Calculated properties

When an In atom (bonded to 5 O; 3.62 Å from the defect) at an O vacancy holding two H (charge 0; as two H on metals; the missing O was bonded to 2 In and 2 Zn; nearest metals In at 2.0 Å, Zn at 2.2 Å, In at 2.3 Å, Zn at 2.5 Å and Zn at 3.5 Å) in a-InGaZnO4 at a low density of 5.53 g/cm³ is calculated with r²SCAN (remark: such values missed their lab check, which had only other elements; a learned potential made the glass; the sign means little, as η is near 1), the quadrupole coupling C_Q of ¹¹⁵In is -215 MHz and the field-gradient asymmetry η is 0.98.